DFT results

| compound | space group | method | g(EF) [per eV per atom] |
|---|---|---|---|
| Sc2CoAl8 | P4/mmm | DFT-r2SCAN | 0.32 |